First-principles data

crystal; system; theory; remark; result
zirconium at the coincidence interface joining Ru(0001) to β-Si3N4(0001); A = 1.58 nm² per solute, coincidence lattice of 25:3 surface meshes, azimuthal rotation 30°, Si3N4 strained by 2.6% and 2.6%; r²SCAN; "not checked against measurements; an idealized interface, with no sites tried inside the Si3N4; the fracture surfaces are metastable; includes a transfer of charge that parted faces wouldn't have"; surface segregation energy, substitutional solute in bulk Ru to the Si3N4 fracture surface, negative if bound -2.08 eV
phosphorus at the coincidence-lattice interface between Ru(0001) and the N-terminated (000-1) face of wurtzite-structure AlN; A = 0.76 nm² per solute, coincidence lattice of 4:3 surface meshes, azimuthal rotation 30°, AlN strained by 0.5% and 0.5%; r²SCAN; "not checked against measurements; an idealized interface, with no sites tried inside the AlN"; free-surface segregation energy of a solute from a substitutional site in bulk Ru to the Ru fracture surface (negative if bound) -2.61 eV
Cl at the coincidence interface of Ru(0001) with two sheets of graphene; one solute atom per 0.82 nm², matched at 13:16 surface cells, rotated by 13.9°, graphene strained by -1% and -1%; r2SCAN+rVV10; "not checked against measurements; an idealized interface, with no sites tried inside the graphene"; free-surface segregation energy of a solute from a substitutional site in bulk Ru to the Ru fracture surface (negative if bound) -6.47 eV
Pt at the Σ7 symmetric tilt grain boundary with [0001] tilt axis and (21-30) boundary plane in hcp Ru; one segregated atom for every 0.61 nm² of boundary; r²SCAN; "not checked against measurements; the host has moments that may be an artifact"; surface segregation energy from a substitutional site in bulk Ru, solute left at its as-cleaved site (negative if bound) -0.68 eV